With r²SCAN, we obtain for B on the C site (BC) (next to 3 Ge and 1 Si) in C1 Ge3 Si1 (Cm) (1 in 6) a ΔE_sub of -0.9 eV.
Calculations on Pb on the Al site (PbAl) (site 6 of 6) in ordered AlP0.875As0.125 (Amm2) (1 in 16) with r2SCAN+rVV10 yield a ΔE_sub of 2.6 eV.
With TPSS, we obtain for Ru on the Sr site (RuSr) (17-fold site) in monoclinic distrontium silicate (1 in 8) (remark: doubtful: it includes the strain energy of another functional's geometry) a ΔE_sub of 8.8 eV.
Calculations on Al substituting for Zn in Zn4SnGeO8 (I-4m2) (1 in 8) with SOGGA yield a ΔE_sub of -3.0 eV.
With HSE, we obtain for Cl on the Se site (ClSe) in Nb5 Se4 (I4/m) (1 in 12) a ΔE_sub of 1.5 eV.
With BLYP, we obtain for Co on the Mg site (CoMg) in magnesium metagermanate ilmenite (1 in 8) (remark: doubtful: it includes the strain energy of another functional's geometry) a ΔE_sub of 4.6 eV.
With PET-OMat-S (machine-learned potential), we obtain for Ge on the In site (GeIn) in Ba5 In1 Pt2 (Fmmm) (1 in 4) a ΔE_sub of -0.2 eV.
With r²SCAN, we obtain for Bi on the Sb site (BiSb) (13-fold site) in Fe3 Sb2 Ti2 (R3m) (1 in 8) a ΔE_sub of 1.7 eV.
Calculations on Pb on the Mo site (PbMo) in Mo1 Ni5 (F-43m) (1 in 4) with SevenNet-l3i5 (machine-learned potential) yield a ΔE_sub of 0.9 eV.
With r²SCAN, we obtain for Bi substituting for Sb in Al2AsSb (R-3m) (1 in 13) a ΔE_sub of 0.3 eV.
Calculations on Si on the Al site (SiAl) (14-fold site) in Al2 Cu4 Sc1 Ti1 (P4/mmm) (1 in 8) with r2SCAN+SOC yield a ΔE_sub of 0.5 eV.
With r²SCAN, we obtain for Pb on the Sr site (PbSr) in distrontium stannate (P42/ncm) (1 in 8) a ΔE_sub of 4.1 eV.
Calculations on C on the O site (CO) in O1 Zr2 (P-3m1) (1 in 9) with r²SCAN yield a ΔE_sub of 3.3 eV.
Calculations on Ag on the Pb site (AgPb) (site 2 of 3) in Cd1 Pb6 Te7 (I4/mmm) (1 in 12) with LDA (remark: doubtful: it includes the strain energy of another functional's geometry) yield a ΔE_sub of 1.3 eV.
With r²SCAN, we obtain for Hf substituting for Ca in CaF2 (Fm-3m) (1 in 8) a ΔE_sub of 5.4 eV.
With r²SCAN, we obtain for S on the N site (SN) in Mn7 N2 Pd1 (P4/mmm) (1 in 8) a ΔE_sub of 1.1 eV.